First-principles data

Task: estimate the r2SCAN+rVV10 result for C6H13Cl3CoN2 [P21].
Answer: other spins edge below the valence band top 0.68 eV and other spins edge above the conduction band bottom 2.20 eV

Q: What does r2SCAN shifted to the HSE06 gap give for Na₂RbGeF₈ [P2/m]?
A: The refractive index at long wavelengths is 1.39, the electronic permittivity is 1.93, the refractive index at 589 nm is 1.40, the birefringence at long wavelengths is 0.128, the birefringence at 589 nm is 0.150 and the Abbe number is 41.

Q: What does r2SCAN give for ScHfZr₄Ge₄ (scandium hafnium zirconium germanide) [P4/m]?
A: The sizes of spin moments (with spin-orbit coupling, Sc) is 0.18 μB and the net spin moment (with spin-orbit coupling) is 0.90 μB per formula unit.

Task: estimate the r2SCAN result for Zr5Rh4Pd [P4/mmm].
Answer: permittivity at 633 nm (ε1) -5.2 and permittivity at 633 nm (ε2) 8.7